Task: estimate the r2SCAN+rVV10 result for a surface N atom (bonded to 3 Si; 3.6 Å below the adsorbate-free surface's top heavy atom) beside intact adsorbed Sn(NMe2)4 on amorphous Si3N4 (NH2: 4.3 nm⁻², NH: 4.3 nm⁻²) (coverage 0.86 per nm²) (remark: one small patch, and a learned potential made the glass; the surface is metastable, as it has a lower form; partly dissociated, with a bond stretched by over 18%; a bond of the surface opens).
Answer: smallest bonded N–Si distance 1.74 Å and longest N–Si bond 1.81 Å